Computed values

compound	symmetry	theory	remark	energy of mixing ΔE_mix (reference states: TiS₃ and TiTe₃, both in space group P21/m) [meV atom⁻¹]
TiTe2S	P21/m	DFT-LDA	doubtful: it includes the strain energy of another functional's geometry	-9.540